First-principles data

compound; system; theory; remark; result
amorphous SiO2 with 4.1 OH/nm²; "reaction O-H* + RuCp2 → O-Ru(C5H5)* + CpH (RuCp2 = bis(cyclopentadienyl)ruthenium) at a full inhibitor layer of (dimethylamino)trimethylsilane (bound by SiMe3(NMe2) + H* → SiC3H9* + C2H7N; 2.8 per nm²), less one molecule per cell,, in-plane cell area 1.45 nm², pressure of the gas 10 Pa"; transition-state theory on optB88-vdW//r2SCAN+rVV10; "not checked against measurements; one patch of a glass that a learned potential made; the slab has a lower form; with estimated vibrations"; "log10 of the net rate per site in s⁻¹ at 150 °C, for this reaction in the absence of competing ones -16.6; log10 of the net rate per site in s⁻¹ at 250 °C, for this reaction in the absence of competing ones -13.3; log10 of the net rate per site in s⁻¹ at 350 °C, for this reaction in the absence of competing ones -11.2"
clean W(110) surface; reaction Zr(NMe2)4 → Zr(NMe2)3* + NMe2* (Zr(NMe2)4 = tetrakis(dimethylamido)zirconium), in-plane cell area 1.13 nm², pressure of the gas 10 Pa; transition-state theory on rev-vdW-DF2//r2SCAN+rVV10; "this method missed its lab check on sticking probabilities; a higher saddle may lie on the way; crowded by its periodic images; the product can fall back, so it assumes a further step that takes 1 s; with estimated vibrations"; "log10 of the net rate per site in s⁻¹ at 150 °C, for this reaction in the absence of competing ones 3.7; log10 of the net rate per site in s⁻¹ at 250 °C, for this reaction in the absence of competing ones 3.0; log10 of the net rate per site in s⁻¹ at 350 °C, for this reaction in the absence of competing ones 2.5; log10 of the net rate per site in s⁻¹ at 450 °C, for this reaction in the absence of competing ones 2.2"
amorphous Ta2O5 with 4.7 OH/nm²; reaction HfCp2Me2 → Hf(C5H5)2Me* + Me* (HfCp2Me2 = bis(cyclopentadienyl)dimethylhafnium), in-plane cell area 1.27 nm², pressure of the gas 10 Pa; transition-state theory on optB88-vdW//r2SCAN+rVV10; "r2SCAN+rVV10 missed its lab check on sticking probabilities; one patch of a glass that a learned potential made; the product can fall back, so it assumes a further step that takes 1 s; the slab has a lower form; with estimated vibrations"; "log10 of the net rate per site in s⁻¹ at 150 °C, for this reaction in the absence of competing ones 2.4; log10 of the net rate per site in s⁻¹ at 250 °C, for this reaction in the absence of competing ones 0.3; log10 of the net rate per site in s⁻¹ at 350 °C, for this reaction in the absence of competing ones -2.2; log10 of the net rate per site in s⁻¹ at 450 °C, for this reaction in the absence of competing ones -4.0"
amorphous Si3N4 with 4.3 NH2 and 4.3 NH per nm²; "reaction N-H* + Hf(MeCp)2Me(OMe) → N-Hf(MeCp)2Me* + MeOH (Hf(MeCp)2Me(OMe) = methoxo(methyl)bis(methylcyclopentadienyl)hafnium) at a full inhibitor layer of acetic acid (bound by AcOH + NH2* → C2H3O2* + NH3; 4.3 per nm²), 1.16 nm² cell, gas at 10 Pa"; transition-state theory on optB88-vdW//r2SCAN+rVV10; "not checked against measurements; a spectator ligand has slipped on or left its metal; its edge-sharing tetrahedra may be unusually reactive; one patch of a glass that a learned potential made; the slab has a lower form; with estimated vibrations"; "log10 of the net rate per site in s⁻¹ at 150 °C, for this reaction in the absence of competing ones -21.1; log10 of the net rate per site in s⁻¹ at 250 °C, for this reaction in the absence of competing ones -18.0; log10 of the net rate per site in s⁻¹ at 350 °C, for this reaction in the absence of competing ones -15.9"
bare amorphous HfO2; "reaction BuSH → SBu* + H* (by S-H scission; BuSH = butanethiol), 1.19 nm² cell, gas at 10 Pa"; transition-state theory on rev-vdW-DF2//r2SCAN+rVV10; "this method missed its lab check on sticking probabilities; no saddle was found; one patch of a glass that a learned potential made; the product can fall back, so it assumes a further step that takes 1 s"; "log10 of the net rate per site in s⁻¹ at 150 °C, for this reaction in the absence of competing ones 4.4; log10 of the net rate per site in s⁻¹ at 250 °C, for this reaction in the absence of competing ones 3.6; log10 of the net rate per site in s⁻¹ at 350 °C, for this reaction in the absence of competing ones 0.8; log10 of the net rate per site in s⁻¹ at 450 °C, for this reaction in the absence of competing ones -1.2"
bare Cu(111); "reaction HfCl4 → HfCl3* + Cl* at a full inhibitor layer of pyrrole (bound by pyrrole → C4H4N* + ½ H2; 4.0 per nm²), less one molecule per cell,, 1.48 nm² cell, gas at 10 Pa"; transition-state theory on r2SCAN+rVV10; "not checked against measurements; an unconfirmed saddle; the inhibitors move aside, over an unknown barrier; the product can fall back, so it assumes a further step that takes 1 s; with estimated vibrations"; "log10 of the net rate per site in s⁻¹ at 150 °C, for this reaction in the absence of competing ones -3.6; log10 of the net rate per site in s⁻¹ at 250 °C, for this reaction in the absence of competing ones -2.8; log10 of the net rate per site in s⁻¹ at 350 °C, for this reaction in the absence of competing ones -2.2"
OH-covered Cu2O(100) (5.6 bridging OH per nm²), a model for native Cu oxide; "reaction C4H12NSi* + H2O → C4H13NOSi + H* at a full inhibitor layer of bis(dimethylamino)dimethylsilane (bound by SiMe2(NMe2)2 + H* → SiC4H12N* + C2H7N; 1.4 per nm²), in-plane cell area 1.43 nm², pressure of the gas 10 Pa"; transition-state theory on optB88-vdW//r2SCAN+rVV10; "r2SCAN+rVV10 missed its lab check on layers' densities and losses; with estimated vibrations"; "log10 of the net rate per site in s⁻¹ at 150 °C, for this reaction in the absence of competing ones -13.6; log10 of the net rate per site in s⁻¹ at 250 °C, for this reaction in the absence of competing ones -10.9; log10 of the net rate per site in s⁻¹ at 350 °C, for this reaction in the absence of competing ones -9.2; log10 of the net rate per site in s⁻¹ at 450 °C, for this reaction in the absence of competing ones -7.8"
amorphous Al2O3 with 7.2 OH per nm²; "reaction O-H* + Mo(NtBu)2(NMe2)2 → O-Mo(NtBu)2(NMe2)* + HNMe2 (Mo(NtBu)2(NMe2)2 = bis(tert-butylimido)bis(dimethylamido)molybdenum) at a full inhibitor layer of butylphosphonic acid (bound by BuPO3H2 + OH* → PC4H10O3* + H2O; 5.4 per nm²), 1.11 nm² cell, gas at 10 Pa"; transition-state theory on optB88-vdW//r2SCAN+rVV10; "not checked against measurements; crowded by its periodic images; from a constrained structure, not a true saddle; one patch of a glass that a learned potential made; the final products' energy is unknown; the reference layer relaxed to a lower form; the slab has a lower form; with estimated vibrations"; "log10 of the net rate per site in s⁻¹ at 150 °C, for this reaction in the absence of competing ones -218.6; log10 of the net rate per site in s⁻¹ at 250 °C, for this reaction in the absence of competing ones -177.9; log10 of the net rate per site in s⁻¹ at 350 °C, for this reaction in the absence of competing ones -150.3"
bare (100) face of TiN; "reaction [C6H13S]* + MoCl5 → Cl* + [C6H13S]MoCl4 at a full inhibitor layer of hexanethiol (bound by HexSH → C6H13S* + ½ H2; 5.6 per nm²), in-plane cell area 1.78 nm², pressure of the gas 10 Pa"; transition-state theory on rev-vdW-DF2//r2SCAN+rVV10; "not checked against measurements; a higher saddle may lie on the way; from a constrained structure, not a true saddle; the adsorbed precursor is ionized, so this holds only at about one per cell; with estimated vibrations"; "log10 of the net rate per site in s⁻¹ at 250 °C, for this reaction in the absence of competing ones -23.4; log10 of the net rate per site in s⁻¹ at 400 °C, for this reaction in the absence of competing ones -18.6; log10 of the net rate per site in s⁻¹ at 550 °C, for this reaction in the absence of competing ones -15.5"
amorphous Si2N2O with surface coverages of 1.7 nm⁻² for NH2, 3.4 nm⁻² for OH and 3.4 nm⁻² for NH; reaction N-H* + MoF6 → N-MoF5* + HF, in-plane cell area 1.18 nm², pressure of the gas 10 Pa; transition-state theory on r2SCAN+rVV10; "this method missed its lab check on sticking probabilities; includes a surface proton's move; its edge-sharing tetrahedra may be unusually reactive; one patch of a glass that a learned potential made; other bonds change too; the adsorbed by-product has given its proton to another atom; the slab has a lower form; with estimated vibrations"; "log10 of the net rate per site in s⁻¹ at 150 °C, for this reaction in the absence of competing ones 0.6; log10 of the net rate per site in s⁻¹ at 250 °C, for this reaction in the absence of competing ones 0.4; log10 of the net rate per site in s⁻¹ at 350 °C, for this reaction in the absence of competing ones 0.1; log10 of the net rate per site in s⁻¹ at 450 °C, for this reaction in the absence of competing ones -0.1"
clean Ru(0001) surface; "reaction [C6H6N]* + AlMe3 → Me* + [C6H6N]AlMe2* (AlMe3 = trimethylaluminium) at a full inhibitor layer of aniline (bound by aniline → C6H6N* + ½ H2; 1.9 per nm²), in-plane cell area 1.57 nm², pressure of the gas 10 Pa"; transition-state theory on optB88-vdW//r2SCAN+rVV10; "not checked against measurements; a higher saddle may lie on the way; from a constrained structure, not a true saddle; the product can fall back, so it assumes a further step that takes 1 s; with estimated vibrations"; "log10 of the net rate per site in s⁻¹ at 150 °C, for this reaction in the absence of competing ones -4.5; log10 of the net rate per site in s⁻¹ at 250 °C, for this reaction in the absence of competing ones -3.8; log10 of the net rate per site in s⁻¹ at 350 °C, for this reaction in the absence of competing ones -5.0"
clean Mo(110) surface; "reaction MoCl5 → MoCl4* + Cl* at a full inhibitor layer of diethyl disulfide (bound by Et2S2 → 2 C2H5S*; 2.6 per nm²), less one molecule per cell,, in-plane cell area 1.54 nm², pressure of the gas 10 Pa"; transition-state theory on optB88-vdW//r2SCAN+rVV10; "not checked against measurements; an unconfirmed saddle; the inhibitors move aside, over an unknown barrier; the product can fall back, so it assumes a further step that takes 1 s; with estimated vibrations"; "log10 of the net rate per site in s⁻¹ at 250 °C, for this reaction in the absence of competing ones 1.3; log10 of the net rate per site in s⁻¹ at 400 °C, for this reaction in the absence of competing ones 1.0; log10 of the net rate per site in s⁻¹ at 550 °C, for this reaction in the absence of competing ones 0.8"
amorphous TiO2 with 4.1 OH per nm²; reaction OH* + EtOH → OEt* + H2O (EtOH = ethanol), 1.46 nm² cell, gas at 10 Pa; transition-state theory on rev-vdW-DF2//r2SCAN+rVV10; "this method missed its lab check on sticking probabilities; a lower path may exist; one patch of a glass that a learned potential made; the saddle may be that of another motion"; "log10 of the net rate per site in s⁻¹ at 150 °C, for this reaction in the absence of competing ones 3.8; log10 of the net rate per site in s⁻¹ at 250 °C, for this reaction in the absence of competing ones 3.8; log10 of the net rate per site in s⁻¹ at 350 °C, for this reaction in the absence of competing ones 3.7; log10 of the net rate per site in s⁻¹ at 450 °C, for this reaction in the absence of competing ones 3.6"
amorphous InGaZnO4 with 6.9 OH/nm²; reaction Ru(EtCp)2 → Ru(EtCp)* + EtCp* (Ru(EtCp)2 = bis(ethylcyclopentadienyl)ruthenium), in-plane cell area 1.16 nm², pressure of the gas 10 Pa; transition-state theory on optB88-vdW//r2SCAN+rVV10; "r2SCAN+rVV10 missed its lab check on sticking probabilities; crowded by its periodic images; one patch of a glass that a learned potential made; the product can fall back, so it assumes a further step that takes 1 s; the saddle covers only part of the step; the slab has a lower form; with estimated vibrations"; "log10 of the net rate per site in s⁻¹ at 150 °C, for this reaction in the absence of competing ones -21.0; log10 of the net rate per site in s⁻¹ at 250 °C, for this reaction in the absence of competing ones -18.5; log10 of the net rate per site in s⁻¹ at 350 °C, for this reaction in the absence of competing ones -17.8; log10 of the net rate per site in s⁻¹ at 450 °C, for this reaction in the absence of competing ones -17.4"
amorphous WO3 with an OH density of 4.1 nm⁻², as a model of native W oxide; "reaction [C4H12NSi]H* + HfCl4 → [C4H12NSi]HfCl3* + HCl at a full inhibitor layer of bis(dimethylamino)dimethylsilane (bound by SiMe2(NMe2)2 + 2 H* → SiC4H13N* + C2H7N; 2.0 per nm²), in-plane cell area 1.46 nm², pressure of the gas 10 Pa"; transition-state theory on optB88-vdW//r2SCAN+rVV10; "not checked against measurements; a product has no bond to the surface, and might desorb; from a constrained structure, not a true saddle; one patch of a glass that a learned potential made; other bonds change too; the products lie above the transition state; the reference layer relaxed to a lower form; with estimated vibrations"; "log10 of the net rate per site in s⁻¹ at 150 °C, for this reaction in the absence of competing ones -3.3; log10 of the net rate per site in s⁻¹ at 250 °C, for this reaction in the absence of competing ones -0.4; log10 of the net rate per site in s⁻¹ at 350 °C, for this reaction in the absence of competing ones 0.0"